Hf–N bond breaking by OH⁻(aq) in the Hf(OH)3-NH2 cluster model of an oxidized Hf nitride surface, hydrolysis in 1 M etchant with 3 extra explicit solvent waters by ωB97M-V/SMD//B3LYP-D4 (remark: this method missed its lab check; the change with temperature is unreliable; the metal has fewer neighbors than in many solids, so may react far more easily than its film; the metal may hold too few waters; ωB97M-V's barriers on metals are below measured ones) → Gibbs energy barrier at 80 °C (largest rise from the reactants or any minimum reached first) 48.3 kJ/mol, log10 of the Eyring rate per bond in s⁻¹ (80 °C, 1 mol/L of etchant) 5.7
Si(CH3)(OH)2–OSi(OH)3 + HF (aqueous Si–O cleavage, low-k organosilicate cluster model), with 3 extra explicit water molecules and 1 M etchant, via an associative route by ωB97M-V/SMD//B3LYP-D4 (remark: this method missed its lab check; the change with temperature is unreliable) → Gibbs energy barrier at 80 °C (largest rise from the reactants or any minimum reached first) 87.3 kJ/mol, log10 of the Eyring rate per bond in s⁻¹ (80 °C, 1 mol/L of etchant) 0.0